Computed values

Calculations on Mn₂FeRh₄Sb (Pmmn) with r2SCAN meta-GGA yield a shear modulus μ of 83 GPa and a modulus of elasticity of 218 GPa.
Calculations on the (1 1 1) facet of CuAl₃PN₅ (C222₁) with r2SCAN+rVV10 (remark: may be polar) yield a surface energy of 2.68 J/m2.
With r2SCAN meta-GGA, we obtain for the (0 0 1) facet of MoTc₂B (Cmcm) a surface energy of 3.40 J/m2.
With r2SCAN meta-GGA, we obtain for CuZn₂Al (Pmm2) a shear modulus μ of 57 GPa and a modulus of elasticity of 147 GPa.